Within DFT (PBEsol), monoclinic Rb3La3S3Te2Se (space group Cm, No. 8) (remark: doubtful) is found to have a me* of 0.64 mₑ.
Within DFT-LDA, monoclinic MgAu2F8 (space group C2/m, No. 12) is found to have an E_form of -1.79 eV atom⁻¹.
Within SG4, trigonal RbCaSbI6 (space group P312, No. 149) ((0001) plane strained biaxially by -0.75%) is found to have an atomic volume of 48.8 Å³ per atom.
Within PET-OMat-S (machine-learned potential), Y4Ga3Si (space group Cm) is found to have a G_VRH of 46.30 GPa, a VRH Young's modulus of 114.0 GPa, a Γ-point frequency of the computational cell's topmost phonon branch of 275.6 cm^-1, an alloy formation enthalpy from the Cmcm parent compounds YGa and YSi of -11.22 meV atom⁻¹, a Poisson's ratio (Voigt–Reuss–Hill average) of 0.231 and an isotropic aggregate VP of 5.029 km s⁻¹.
Within HSE06 hybrid DFT, Ba2GdTaO6 (space group Fm-3m) is found to have a maximum local spin moment of 6.909 Bohr magnetons.
Within r2SCAN meta-GGA, rhombohedral Ga5PAs3Sb (space group R3m, No. 160) is found to have an E_form of -0.39 eV atom⁻¹.
Within DFT-LDA, monoclinic RbFeSe2 (space group C2/c, No. 15) (remark: doubtful: it includes the strain energy of another functional's geometry) is found to have an E_form of -0.66 eV atom⁻¹.
Within LC-ωPBE, zinc-blende SiGe ((111) plane strained biaxially by +2.4%) is found to have a computed energy band gap of 5.16 eV. When Si0.5Ge0.5 (alloy, amorphous) is measured, the optical gap is 1.43 eV (film, hydrogenated a-Si,Ge:H, about 50 at.% Ge, magnetron sputtered, Tauc plot).